DFT (r2SCAN) run on Co4NiIr3 (C2/m) finished: number of 3d electrons per cobalt atom in filled states = 7.6, normalized first moment of the occupied Co 3d projected density of states about EF = -3.04 eV, number of 3d electrons per nickel atom in filled states = 8.8, normalized first moment of the occupied Ni 3d projected density of states about EF = -2.19 eV, number of 5d electrons per iridium atom in filled states = 8.1, normalized first moment of the occupied Ir 5d projected density of states about EF = -3.42 eV